When oxygen vacancy with incorporated hydrogen near the interface between amorphous HfO$_2$ and the amorphous In$_2$O$_3$ beneath it (5.4 Å into the a-HfO$_2$ from interface 1) is calculated with HSE06 hybrid DFT (remark: one site in one model; the defect moves or rebonds away from this site; a lower structure may be missing; the passivant doesn't stay bonded at the defect; includes a wider rearrangement of the stack; not checked against measurements), the binding energy (positive if bound) relative to interstitial H 5.4 Å into the amorphous HfO2 (Fermi level at the VBM of amorphous In2O3) is 0.12 eV, the binding energy (positive if bound) relative to interstitial H 5.4 Å into the amorphous HfO2 (Fermi level at mid-gap of amorphous In2O3) is 0.12 eV and the binding energy (positive if bound) relative to interstitial H 5.4 Å into the amorphous HfO2 (Fermi level at the CBM of amorphous In2O3) is 0.12 eV.